CaAu₄Cd₂ [I4/mmm, no. 139], (100) slab, 10.6 Å thick layer by PET-MAD-S 1.6 (machine-learned potential) → surface energy 1.1 J/m²
Ba₂SrCaS₄ [Cmmm, no. 65] by GAM → longitudinal speed of sound in a polycrystal 4.718 km/s, transverse speed of sound in a polycrystal 2.757 km/s, elastic Debye temperature 291.9 K